Computed values

orthorhombic Mn5B2Ge (#69)
functional: r2SCAN
density of states within about 0.4 eV of the Fermi level: 0.527 states/eV per atom
spin polarisation near the Fermi level: 33.97 %
largest spin moment on one atom: 2.437 μB